Simulation summary

crystal	symmetry	case	functional	remark	result
hexagonal boron nitride	-	Si-H pair (Si_B–H_i), at the measured lattice, charge +1, spin 1/2, about Cs symmetry, nucleus: H with 1 N at 1.03 Å, part of the defect, 2.24 Å from the atom with the most spin	PBEsol on HSE06 geometries	this charge is never the stable one	¹H isotropic hyperfine coupling constant 26.6 MHz; ¹H dipolar hyperfine coupling T (A∥ = a_iso + 2T) 3.03 MHz; net unpaired spin inside the atomic Voronoi polyhedron 0.021 electrons
tetragonal rutile tin dioxide	-	In-H pair (In_Sn–H_i), charge +1, spin 1/2, about C1 symmetry, nucleus: H with 1 O at 0.98 Å, part of the defect, 3.47 Å from the atom with the most spin	PBEsol on HSE06 geometries	-	¹H isotropic hyperfine coupling constant 0.23 MHz; ¹H dipolar hyperfine coupling T (A∥ = a_iso + 2T) 0.82 MHz; net unpaired spin inside the atomic Voronoi polyhedron 0.000 electrons
monoclinic hafnium oxide	-	Ta-H pair (Ta_Hf–H_i), charge +1, spin 1/2, about C1 symmetry, nucleus: H with 1 O at 0.98 Å and 1 Ta at 2.35 Å, part of the defect, 2.35 Å from the atom with the most spin	HSE06 hybrid DFT	this charge is never the stable one	¹H isotropic hyperfine coupling constant 20.1 MHz; ¹H dipolar hyperfine coupling T (A∥ = a_iso + 2T) 4.88 MHz; net unpaired spin inside the atomic Voronoi polyhedron 0.021 electrons; s-projected spin magnetization within the atom's PAW sphere 0.005 electrons
HfZrO4	Pc	Al on Hf's site next to interstitial H, polar orthorhombic phase, Hf and Zr in alternate (001) planes, charge +1, spin 1/2, about C1 symmetry, nucleus: H with 1 O at 0.98 Å and 1 Zr at 2.45 Å, part of the defect, 3.08 Å from the atom with the most spin	DD-PBE0 on HSE06 geometries	a lower, rearranged state exists	¹H isotropic hyperfine coupling constant 1.17 MHz; ¹H dipolar hyperfine coupling T (A∥ = a_iso + 2T) 4.36 MHz; net unpaired spin inside the atomic Voronoi polyhedron 0.005 electrons
rutile titanium dioxide	-	Al-H pair (Al_Ti–H_i), charge +1, spin 1/2, about C1 symmetry, nucleus: H with 1 O at 0.98 Å, part of the defect, 2.89 Å from the atom with the most spin	HSE06 hybrid DFT	-	¹H isotropic hyperfine coupling constant 0.24 MHz; ¹H dipolar hyperfine coupling T (A∥ = a_iso + 2T) 2.69 MHz; net unpaired spin inside the atomic Voronoi polyhedron 0.000 electrons
zinc blende gallium arsenide	F-43m	Sn-H pair (Sn_Ga–H_i), charge +1, spin 1/2, about C3v symmetry, nucleus: H with 1 As at 1.56 Å, part of the defect, 4.51 Å from the atom with the most spin	PBEsol on HSE06 geometries	this charge is never the stable one	¹H isotropic hyperfine coupling constant 202 MHz; ¹H dipolar hyperfine coupling T (A∥ = a_iso + 2T) -0.03 MHz; net unpaired spin inside the atomic Voronoi polyhedron 0.105 electrons
diamond (carbon)	-	Mg-H pair (Mg_C–H_i), charge +1, spin 1, about C3v symmetry, nucleus: H with 1 C at 1.01 Å and 1 Mg at 1.58 Å, part of the defect, 2.22 Å from the atom with the most spin	DD-PBE0 on HSE06 geometries	-	¹H isotropic hyperfine coupling constant 1.79 MHz; ¹H dipolar hyperfine coupling T (A∥ = a_iso + 2T) -0.19 MHz; net unpaired spin inside the atomic Voronoi polyhedron 0.042 electrons
wurtzite ZnO	P63mc	Ag on Zn's site next to interstitial H, charge +1, spin 1/2, about Cs symmetry, nucleus: H with 1 O at 0.97 Å and 1 Ag at 2.05 Å, part of the defect, 2.05 Å from the atom with the most spin	HSE06 hybrid DFT	sensitive to the k-mesh	¹H isotropic hyperfine coupling constant 1.05 MHz; ¹H dipolar hyperfine coupling T (A∥ = a_iso + 2T) 2.75 MHz; net unpaired spin inside the atomic Voronoi polyhedron -0.009 electrons; atomic p spin population ρ_p (PAW sphere) -0.001 electrons
wurtzite aluminum nitride	P63mc	Zn-H pair (Zn_Al–H_i), charge -1, spin 1/2, about Cs symmetry, nucleus: H with 3 Al at 1.96 to 2.05 Å and 3 N at 2.07 to 2.14 Å, part of the defect and with the most spin	DD-PBE0 on HSE06 geometries	this charge is never the stable one	¹H isotropic hyperfine coupling constant 1127 MHz; ¹H dipolar hyperfine coupling T (A∥ = a_iso + 2T) 1.23 MHz; net unpaired spin inside the atomic Voronoi polyhedron 0.538 electrons
corundum (alumina)	-	Ca-H pair (Ca_Al–H_i), charge +1, spin 1/2, about C1 symmetry, nucleus: H with 1 O at 0.99 Å and 1 Ca at 2.15 Å, part of the defect, 6.02 Å from the atom with the most spin	r²SCAN on HSE06 geometries	-	¹H isotropic hyperfine coupling constant 0.08 MHz; ¹H dipolar hyperfine coupling T (A∥ = a_iso + 2T) 0.69 MHz; net unpaired spin inside the atomic Voronoi polyhedron 0.000 electrons